First-principles data

Calculations on a shorted capacitor of wurtzite Al0.67Sc0.33N (0001) between Mo(110) electrodes (8 cation planes thick, ordered alloy with zigzag chains of the rarer cation, bcc Mo strained to fit the film, single domain, with Ti in place of the metal of the electrode's first plane at its top interface, polarized away from the top interface) with HSE06 band edges on the r2SCAN+rVV10 line-up (remark: this method missed its lab check) yield an electron injection barrier at the electrode from which the polarization points away of 0.83 eV, an n-type Schottky barrier with polarisation pointing towards the interface of 1.81 eV, a hole Schottky barrier height with polarization pointing away from the interface of 3.46 eV and a hole injection barrier at the electrode to which the polarization points of 2.47 eV.

Calculations on a shorted MIM capacitor with a wurtzite Al0.67Sc0.33N(0001) dielectric and Pt(111) electrodes (8 cation monolayers, zigzag cation ordering, fcc Pt electrodes strained to the film's in-plane lattice, abrupt single-domain, every outermost cation at the top interface swapped for Hf, P pointing from the top interface toward the bottom one) with spin-polarized r2SCAN+rVV10 on geometries relaxed without spin (remark: the same calculation in HSE06 missed its lab check) yield an electron injection barrier at the electrode from which the polarization points away of 2.51 eV, an n-type Schottky barrier with polarisation pointing towards the interface of 1.92 eV, a hole Schottky barrier height with polarization pointing away from the interface of 0.49 eV and a hole injection barrier at the electrode to which the polarization points of 1.08 eV.

With LDA on r2SCAN+rVV10 geometries, we obtain for a shorted capacitor of polar (Pca21) ZrO2 (111) between Ru(0001) electrodes (6 cation planes thick, hcp Ru strained to fit the film, abrupt single-domain model, polarization counted from cubic fluorite, with 1/2 O removed for each outermost cation at its top interface, polarized toward the top interface) (remark: the same calculation in HSE06 missed its lab check) an electron injection barrier at the electrode from which the polarization points away of 1.27 eV, an n-type Schottky barrier with polarisation pointing towards the interface of 1.15 eV, a hole Schottky barrier height with polarization pointing away from the interface of 2.51 eV and a hole injection barrier at the electrode to which the polarization points of 2.63 eV.

With PBEsol on r2SCAN+rVV10 geometries, we obtain for a short-circuited Mo(110)/Hf0.5Zr0.5O2(001)/Mo(110) capacitor with a polar Pca2_1 film (bcc Mo strained to fit an ordered-alloy film of 8 cation layers, sharp interfaces, single domain, P defined relative to cubic fluorite, top-electrode interface with 100% Sc substitution in the outermost cation layer and 1/2 O removed per substituent, poled away from the top electrode) (remark: the same calculation in HSE06 missed its lab check) an electron injection barrier at the electrode from which the polarization points away of 2.25 eV, an n-type Schottky barrier with polarisation pointing towards the interface of 1.27 eV, a hole Schottky barrier height with polarization pointing away from the interface of 1.77 eV and a hole injection barrier at the electrode to which the polarization points of 2.75 eV.

Calculations on a shorted capacitor of wurtzite AlN (0001) between Ti-ended TiN(111) electrodes (8 cation planes thick, rock-salt TiN strained to fit the film, abrupt single-domain model, with 2/3 N added for each outermost cation at its top interface, polarized away from the top interface) with RPBE on r2SCAN+rVV10 geometries (remark: the same calculation in HSE06 missed its lab check; an electrode reconstructed) yield an electron injection barrier at the electrode from which the polarization points away of 2.75 eV, an n-type Schottky barrier with polarisation pointing towards the interface of 2.20 eV, a hole Schottky barrier height with polarization pointing away from the interface of 1.57 eV and a hole injection barrier at the electrode to which the polarization points of 2.12 eV.

Calculations on a short-circuited bottom SrRuO3(001) (SrO-terminated) / tetragonal P4mm PbTiO3(001) / top SrVO3(001) (SrO-terminated) capacitor (17 cation planes thick, ending in TiO2, cubic perovskite SrRuO3 and cubic perovskite SrVO3 strained to fit the film, abrupt single-domain model, polarized away from the top interface, reached by spontaneous reversal from the opposite polarity) with spin-polarized r2SCAN+rVV10 on geometries relaxed without spin (remark: the same calculation in HSE06 missed its lab check; carriers spilled into the film in r2SCAN+rVV10, so barriers and fields reflect a pinned band edge, not the interface) yield an electron injection barrier at the electrode from which the polarization points away of 1.07 eV, an n-type Schottky barrier with polarisation pointing towards the interface of -0.27 eV, a hole Schottky barrier height with polarization pointing away from the interface of 0.89 eV and a hole injection barrier at the electrode to which the polarization points of 2.23 eV.

Calculations on a short-circuited capacitor of tetragonal P4mm PbZr0.5Ti0.5O3(001) with Co-terminated CoAl(001) electrodes (16 cation planes thick, ending in (Zr,Ti)O2 below and PbO above, ordered alloy, CsCl-type CoAl strained to fit the film, abrupt single-domain model, polarized toward the top interface) with PBEsol on r2SCAN+rVV10 geometries (remark: the same calculation in HSE06 missed its lab check; sensitive to spin) yield an electron injection barrier at the electrode from which the polarization points away of 1.14 eV, an n-type Schottky barrier with polarisation pointing towards the interface of 0.30 eV, a hole Schottky barrier height with polarization pointing away from the interface of 1.27 eV and a hole injection barrier at the electrode to which the polarization points of 2.11 eV.

Calculations on an MFM capacitor at V = 0 (film: Pca21 Hf0.5Zr0.5O2 (001), both electrodes: ZrB2 (0001) with Zr termination) (film thickness 8 cation planes, chemically ordered alloy, AlB2-structured ZrB2 strained in-plane to match the film, atomically sharp interfaces, single-domain state, P measured from cubic fluorite) with PBEsol with a finer k-mesh on r2SCAN+rVV10 geometries (remark: the same calculation in HSE06 missed its lab check; the film became distorted at an interface) yield an electron injection barrier at the electrode from which the polarization points away of 0.88 eV and an n-type Schottky barrier with polarisation pointing towards the interface of 0.25 eV.

With PBEsol on r2SCAN+rVV10 geometries, we obtain for an MFM capacitor at V = 0 (film: Pca21 Hf0.5Zr0.5O2 (001), both electrodes: TiN (111) with Ti termination) (8-cation-plane film, ordered alloy, TiN (rock salt) strained in-plane to the film, abrupt interfaces, single domain, P referenced to cubic fluorite, W replacing the metal in the electrode's interfacial plane at the top interface, P pointing toward the top interface) (remark: the same calculation in HSE06 missed its lab check) an electron injection barrier at the electrode from which the polarization points away of 0.79 eV, an n-type Schottky barrier with polarisation pointing towards the interface of 1.38 eV, a hole Schottky barrier height with polarization pointing away from the interface of 3.25 eV and a hole injection barrier at the electrode to which the polarization points of 2.66 eV.

Calculations on FE Hf0.5Zr0.5O2(111) (Pca2_1) between (111)-oriented iridium plates with no voltage across them (6 cation planes thick, ordered alloy, fcc Ir strained to fit the film, abrupt single-domain model, polarization counted from cubic fluorite, with 1/2 N added for each outermost cation at its top interface, polarized toward the top interface) with LDA on r2SCAN+rVV10 geometries (remark: the same calculation in HSE06 missed its lab check) yield an electron injection barrier at the electrode from which the polarization points away of 1.79 eV, an n-type Schottky barrier with polarisation pointing towards the interface of 1.94 eV, a hole Schottky barrier height with polarization pointing away from the interface of 2.18 eV and a hole injection barrier at the electrode to which the polarization points of 2.03 eV.